Relaxed structures from a DFT study of the Si adatom on Si/W-terminated C11b WSi2(103)

They can include metastable forms and reference structures, such as a clean host or a free molecule. Learned potentials proposed many of the starting structures, and made any amorphous part.

The clean face (10 Si and 5 W atoms), relaxed in r2SCAN with the first 6 atoms held:
15
Lattice="3.2114 0 0 1.6057 6.1991 0 0 0 23" pbc="T T F"
Si 3.211 1.724 6.518
W 1.606 3.783 6.509
Si 3.211 5.842 6.5
W 1.606 1.287 8.53
Si 3.211 3.346 8.521
Si 1.606 5.427 8.54
W 3.211 5.004 10.541
Si 3.211 0.869 10.56
Si 1.606 2.943 10.575
Si 1.606 0.445 12.591
W 3.211 2.533 12.603
Si 1.606 4.589 12.587
W 3.211 0.013 14.486
Si 3.211 4.25 14.567
Si 1.606 2.036 14.656

A slab (50 Si and 25 W atoms), relaxed in r2SCAN with the first 30 atoms held:
75
Lattice="8.0285 -6.1991 0 8.0285 6.1991 0 0 0 23" pbc="T T F"
Si 8.028 -4.475 6.518
W 3.211 -2.416 6.509
W 6.423 -2.416 6.509
W 9.634 -2.416 6.509
W 12.846 -2.416 6.509
Si 1.606 -0.357 6.5
Si 4.817 -0.357 6.5
Si 8.028 -0.357 6.5
Si 11.24 -0.357 6.5
Si 14.451 -0.357 6.5
Si 3.211 1.724 6.518
Si 6.423 1.724 6.518
Si 9.634 1.724 6.518
Si 12.846 1.724 6.518
W 8.028 3.783 6.509
W 6.423 -4.912 8.53
W 9.634 -4.912 8.53
Si 4.817 -2.853 8.521
Si 8.028 -2.853 8.521
Si 11.24 -2.853 8.521
Si 3.211 -0.772 8.54
Si 6.423 -0.772 8.54
Si 9.634 -0.772 8.54
Si 12.846 -0.772 8.54
W 4.817 1.287 8.53
W 8.028 1.287 8.53
W 11.24 1.287 8.53
Si 6.423 3.346 8.521
Si 9.634 3.346 8.521
Si 8.028 5.427 8.54
W 1.606 -1.196 10.541
W 4.817 -1.196 10.541
W 8.028 -1.196 10.541
W 11.24 -1.196 10.541
W 14.451 -1.196 10.541
Si 8.028 -5.332 10.56
Si 6.423 -3.259 10.574
Si 9.634 -3.258 10.574
Si 3.211 0.867 10.56
Si 6.423 0.867 10.56
Si 9.634 0.867 10.56
Si 12.846 0.867 10.56
Si 4.817 2.941 10.574
Si 8.028 2.941 10.574
Si 11.24 2.941 10.574
W 4.817 -3.669 12.603
W 8.028 -3.669 12.603
W 11.24 -3.669 12.603
Si 3.211 -1.614 12.585
Si 6.423 -1.614 12.585
Si 9.634 -1.614 12.585
Si 12.846 -1.614 12.585
Si 1.606 0.44 12.592
Si 4.817 0.44 12.592
Si 8.028 0.44 12.592
Si 11.24 0.44 12.592
Si 14.451 0.44 12.592
W 6.423 2.53 12.603
W 9.634 2.53 12.603
Si 8.028 4.586 12.585
W 8.028 -6.194 14.49
W 3.211 0.005 14.49
W 6.423 0.005 14.49
W 9.634 0.005 14.49
W 12.846 0.005 14.49
Si 4.817 -1.954 14.564
Si 8.028 -1.954 14.564
Si 11.24 -1.954 14.564
Si 6.423 4.245 14.564
Si 9.634 4.245 14.564
Si 6.423 -4.17 14.651
Si 9.634 -4.169 14.651
Si 4.817 2.03 14.651
Si 8.028 2.03 14.651
Si 11.24 2.03 14.651

A slab (51 Si and 25 W atoms), relaxed in r2SCAN with the first 30 atoms held:
76
Lattice="8.0285 -6.1991 0 8.0285 6.1991 0 0 0 23" pbc="T T F"
Si 8.028 -4.475 6.518
W 3.211 -2.416 6.509
W 6.423 -2.416 6.509
W 9.634 -2.416 6.509
W 12.846 -2.416 6.509
Si 1.606 -0.357 6.5
Si 4.817 -0.357 6.5
Si 8.028 -0.357 6.5
Si 11.24 -0.357 6.5
Si 14.451 -0.357 6.5
Si 3.211 1.724 6.518
Si 6.423 1.724 6.518
Si 9.634 1.724 6.518
Si 12.846 1.724 6.518
W 8.028 3.783 6.509
W 6.423 -4.912 8.53
W 9.634 -4.912 8.53
Si 4.817 -2.853 8.521
Si 8.028 -2.853 8.521
Si 11.24 -2.853 8.521
Si 3.211 -0.772 8.54
Si 6.423 -0.772 8.54
Si 9.634 -0.772 8.54
Si 12.846 -0.772 8.54
W 4.817 1.287 8.53
W 8.028 1.287 8.53
W 11.24 1.287 8.53
Si 6.423 3.346 8.521
Si 9.634 3.346 8.521
Si 8.028 5.427 8.54
W 1.606 -1.2 10.537
W 4.816 -1.197 10.541
W 8.029 -1.196 10.545
W 11.239 -1.196 10.545
W 14.452 -1.197 10.541
Si 8.029 -5.329 10.557
Si 6.419 -3.26 10.576
Si 9.634 -3.252 10.574
Si 3.211 0.87 10.556
Si 6.428 0.867 10.561
Si 9.634 0.863 10.568
Si 12.841 0.867 10.561
Si 4.821 2.939 10.576
Si 8.028 2.94 10.576
Si 11.241 2.94 10.576
W 4.813 -3.667 12.614
W 8.018 -3.67 12.584
W 11.25 -3.67 12.584
Si 3.2 -1.611 12.587
Si 6.428 -1.601 12.576
Si 9.634 -1.643 12.632
Si 12.84 -1.601 12.576
Si 8.041 0.431 12.607
Si 11.227 0.431 12.607
Si 1.606 0.458 12.569
Si 4.809 0.452 12.584
Si 14.46 0.452 12.584
W 6.427 2.532 12.614
W 9.634 2.528 12.602
Si 8.039 4.588 12.587
Si 4.812 -1.926 14.55
W 0.02 0.013 14.481
W 3.191 0.013 14.481
W 6.393 0.039 14.476
W 9.634 -0.043 14.521
W 12.876 0.039 14.476
Si 8.058 2.011 14.648
Si 11.21 2.01 14.648
Si 9.634 4.227 14.586
Si 6.428 4.272 14.55
Si 6.475 -4.144 14.665
Si 9.634 -4.119 14.687
Si 7.9 -2.003 14.663
Si 11.368 -2.003 14.664
Si 4.766 2.054 14.665
Si 9.634 -2.201 16.272

A slab (51 Si and 25 W atoms), relaxed in r2SCAN with the first 30 atoms held:
76
Lattice="8.0285 -6.1991 0 8.0285 6.1991 0 0 0 23" pbc="T T F"
Si 8.028 -4.475 6.518
W 3.211 -2.416 6.509
W 6.423 -2.416 6.509
W 9.634 -2.416 6.509
W 12.846 -2.416 6.509
Si 1.606 -0.357 6.5
Si 4.817 -0.357 6.5
Si 8.028 -0.357 6.5
Si 11.24 -0.357 6.5
Si 14.451 -0.357 6.5
Si 3.211 1.724 6.518
Si 6.423 1.724 6.518
Si 9.634 1.724 6.518
Si 12.846 1.724 6.518
W 8.028 3.783 6.509
W 6.423 -4.912 8.53
W 9.634 -4.912 8.53
Si 4.817 -2.853 8.521
Si 8.028 -2.853 8.521
Si 11.24 -2.853 8.521
Si 3.211 -0.772 8.54
Si 6.423 -0.772 8.54
Si 9.634 -0.772 8.54
Si 12.846 -0.772 8.54
W 4.817 1.287 8.53
W 8.028 1.287 8.53
W 11.24 1.287 8.53
Si 6.423 3.346 8.521
Si 9.634 3.346 8.521
Si 8.028 5.427 8.54
W 1.603 -1.205 10.54
W 4.82 -1.205 10.54
W 11.24 -1.191 10.545
Si 3.211 0.865 10.548
Si 8.028 -5.333 10.554
Si 6.425 -3.257 10.573
Si 9.633 -3.259 10.565
W 8.033 -1.194 10.55
W 14.447 -1.194 10.55
Si 6.423 0.866 10.554
Si 9.64 0.865 10.565
Si 12.839 0.865 10.565
Si 4.819 2.94 10.565
Si 8.026 2.942 10.573
Si 11.24 2.936 10.582
W 4.819 -3.682 12.635
W 8.036 -3.674 12.6
W 11.24 -3.676 12.564
Si 3.211 -1.607 12.571
Si 6.424 -1.615 12.584
Si 9.645 -1.627 12.589
Si 12.834 -1.627 12.589
Si 1.604 0.439 12.573
Si 4.819 0.439 12.573
Si 11.24 0.43 12.628
Si 8.01 0.455 12.585
Si 14.47 0.455 12.585
W 6.415 2.526 12.6
W 9.632 2.517 12.635
Si 8.027 4.584 12.584
W 8.04 -6.185 14.488
W 3.211 0.018 14.46
W 6.412 0.014 14.488
W 9.615 0.003 14.546
W 12.864 0.004 14.546
Si 9.664 -4.163 14.646
Si 7.982 -1.956 14.578
Si 11.24 -2.027 14.566
Si 4.807 -1.931 14.565
Si 4.787 2.036 14.646
Si 11.239 2.161 14.641
Si 6.468 4.244 14.577
Si 9.644 4.268 14.565
Si 6.473 -4.162 14.662
Si 7.979 2.036 14.662
Si 11.239 0.611 16.369

A slab (51 Si and 25 W atoms), relaxed in r2SCAN with the first 30 atoms held:
76
Lattice="8.0285 -6.1991 0 8.0285 6.1991 0 0 0 23" pbc="T T F"
Si 8.028 -4.475 6.518
W 3.211 -2.416 6.509
W 6.423 -2.416 6.509
W 9.634 -2.416 6.509
W 12.846 -2.416 6.509
Si 1.606 -0.357 6.5
Si 4.817 -0.357 6.5
Si 8.028 -0.357 6.5
Si 11.24 -0.357 6.5
Si 14.451 -0.357 6.5
Si 3.211 1.724 6.518
Si 6.423 1.724 6.518
Si 9.634 1.724 6.518
Si 12.846 1.724 6.518
W 8.028 3.783 6.509
W 6.423 -4.912 8.53
W 9.634 -4.912 8.53
Si 4.817 -2.853 8.521
Si 8.028 -2.853 8.521
Si 11.24 -2.853 8.521
Si 3.211 -0.772 8.54
Si 6.423 -0.772 8.54
Si 9.634 -0.772 8.54
Si 12.846 -0.772 8.54
W 4.817 1.287 8.53
W 8.028 1.287 8.53
W 11.24 1.287 8.53
Si 6.423 3.346 8.521
Si 9.634 3.346 8.521
Si 8.028 5.427 8.54
W 1.605 -1.19 10.542
W 4.818 -1.19 10.542
W 8.035 -1.2 10.534
W 14.445 -1.2 10.534
Si 8.028 -5.333 10.558
Si 6.418 -3.254 10.562
Si 9.648 -3.265 10.6
W 11.24 -1.208 10.551
Si 3.211 0.872 10.575
Si 6.423 0.867 10.558
Si 9.637 0.863 10.555
Si 12.843 0.863 10.555
Si 4.803 2.934 10.6
Si 8.034 2.945 10.562
Si 11.24 2.943 10.575
W 4.813 -3.664 12.592
W 8.014 -3.683 12.569
Si 3.211 -1.596 12.582
Si 6.448 -1.639 12.586
Si 9.635 -1.627 12.62
Si 12.845 -1.627 12.62
Si 1.588 0.448 12.617
Si 4.835 0.447 12.617
Si 8.035 0.44 12.557
Si 14.444 0.44 12.557
Si 11.24 0.452 12.582
W 6.437 2.516 12.569
W 9.638 2.535 12.592
Si 8.004 4.56 12.586
W 11.24 -3.671 12.684
Si 4.795 -1.931 14.541
W 6.492 -0.043 14.482
W 15.988 -0.042 14.482
W 3.212 0.055 14.492
W 9.599 0.059 14.464
W 12.88 0.059 14.464
Si 9.657 4.268 14.541
Si 11.24 2.065 14.635
Si 6.47 -4.162 14.668
Si 8.1 -1.998 14.676
Si 11.24 -1.785 14.683
Si 7.982 2.037 14.668
Si 6.351 4.202 14.675
Si 9.211 -4.206 14.783
Si 5.24 1.993 14.783
Si 3.211 2.406 15.794

A slab (51 Si and 25 W atoms), relaxed in r2SCAN with the first 30 atoms held:
76
Lattice="8.0285 -6.1991 0 8.0285 6.1991 0 0 0 23" pbc="T T F"
Si 8.028 -4.475 6.518
W 3.211 -2.416 6.509
W 6.423 -2.416 6.509
W 9.634 -2.416 6.509
W 12.846 -2.416 6.509
Si 1.606 -0.357 6.5
Si 4.817 -0.357 6.5
Si 8.028 -0.357 6.5
Si 11.24 -0.357 6.5
Si 14.451 -0.357 6.5
Si 3.211 1.724 6.518
Si 6.423 1.724 6.518
Si 9.634 1.724 6.518
Si 12.846 1.724 6.518
W 8.028 3.783 6.509
W 6.423 -4.912 8.53
W 9.634 -4.912 8.53
Si 4.817 -2.853 8.521
Si 8.028 -2.853 8.521
Si 11.24 -2.853 8.521
Si 3.211 -0.772 8.54
Si 6.423 -0.772 8.54
Si 9.634 -0.772 8.54
Si 12.846 -0.772 8.54
W 4.817 1.287 8.53
W 8.028 1.287 8.53
W 11.24 1.287 8.53
Si 6.423 3.346 8.521
Si 9.634 3.346 8.521
Si 8.028 5.427 8.54
W 4.822 -1.194 10.534
W 8.033 -1.205 10.539
W 11.235 -1.204 10.539
W 14.446 -1.194 10.534
Si 9.634 0.862 10.55
Si 8.04 -5.332 10.584
Si 6.437 -3.262 10.582
Si 9.634 -3.272 10.614
W 1.606 -1.193 10.557
Si 3.199 0.867 10.584
Si 6.423 0.866 10.552
Si 12.845 0.866 10.552
Si 4.803 2.938 10.582
Si 8.031 2.946 10.565
Si 11.237 2.946 10.565
W 4.801 -3.676 12.558
W 8 -3.677 12.622
W 11.268 -3.677 12.622
Si 9.634 -1.654 12.637
Si 3.234 -1.617 12.587
Si 6.437 -1.635 12.6
Si 12.831 -1.635 12.6
Si 4.832 0.443 12.581
Si 14.436 0.443 12.581
Si 8.032 0.45 12.552
Si 11.236 0.45 12.551
W 6.439 2.523 12.558
W 9.634 2.54 12.601
Si 8.006 4.582 12.587
Si 1.606 0.494 12.699
W 9.634 0.095 14.445
W 3.319 -0.022 14.511
W 6.443 0.02 14.47
W 12.826 0.02 14.469
W 15.95 -0.023 14.511
Si 9.634 4.321 14.513
Si 4.893 -2.014 14.648
Si 7.96 2.067 14.63
Si 11.308 2.067 14.63
Si 6.347 4.185 14.649
Si 8.077 -1.837 14.682
Si 11.192 -1.836 14.682
Si 6.155 -4.168 14.752
Si 5.085 2.031 14.753
Si 8.441 -3.968 15.354
Si 10.827 -3.968 15.352

A slab (51 Si and 25 W atoms), relaxed in r2SCAN with the first 30 atoms held:
76
Lattice="8.0285 -6.1991 0 8.0285 6.1991 0 0 0 23" pbc="T T F"
Si 8.028 -4.475 6.518
W 3.211 -2.416 6.509
W 6.423 -2.416 6.509
W 9.634 -2.416 6.509
W 12.846 -2.416 6.509
Si 1.606 -0.357 6.5
Si 4.817 -0.357 6.5
Si 8.028 -0.357 6.5
Si 11.24 -0.357 6.5
Si 14.451 -0.357 6.5
Si 3.211 1.724 6.518
Si 6.423 1.724 6.518
Si 9.634 1.724 6.518
Si 12.846 1.724 6.518
W 8.028 3.783 6.509
W 6.423 -4.912 8.53
W 9.634 -4.912 8.53
Si 4.817 -2.853 8.521
Si 8.028 -2.853 8.521
Si 11.24 -2.853 8.521
Si 3.211 -0.772 8.54
Si 6.423 -0.772 8.54
Si 9.634 -0.772 8.54
Si 12.846 -0.772 8.54
W 4.817 1.287 8.53
W 8.028 1.287 8.53
W 11.24 1.287 8.53
Si 6.423 3.346 8.521
Si 9.634 3.346 8.521
Si 8.028 5.427 8.54
W 4.811 -1.2 10.533
W 8.028 -1.19 10.542
W 11.24 -1.19 10.542
W 14.457 -1.2 10.534
Si 8.031 -5.336 10.555
Si 6.428 -3.254 10.562
Si 9.634 -3.256 10.575
W 1.606 -1.208 10.551
Si 3.209 0.863 10.555
Si 6.422 0.867 10.558
Si 9.634 0.872 10.575
Si 12.846 0.866 10.558
Si 4.812 2.946 10.562
Si 8.043 2.934 10.6
Si 11.226 2.934 10.6
W 4.831 -3.683 12.569
W 8.032 -3.664 12.592
W 11.236 -3.664 12.591
Si 3.211 -1.628 12.62
Si 6.398 -1.639 12.586
Si 9.634 -1.596 12.582
Si 12.87 -1.64 12.586
Si 4.81 0.44 12.556
Si 8.011 0.448 12.617
Si 11.257 0.448 12.617
Si 14.458 0.44 12.557
Si 1.606 0.453 12.582
W 6.408 2.516 12.569
Si 8.029 4.572 12.62
W 9.634 2.528 12.684
W 7.994 -6.14 14.464
Si 8.05 -1.931 14.541
Si 11.217 -1.932 14.541
W 6.354 -0.042 14.482
W 12.915 -0.042 14.482
W 3.246 0.059 14.464
W 9.634 0.054 14.493
Si 9.635 -4.135 14.634
Si 6.376 -4.162 14.668
Si 4.745 -1.997 14.675
Si 4.864 2.038 14.668
Si 6.495 4.202 14.675
Si 9.634 4.414 14.683
Si 7.605 1.993 14.782
Si 11.663 1.993 14.783
Si 9.634 2.405 15.794
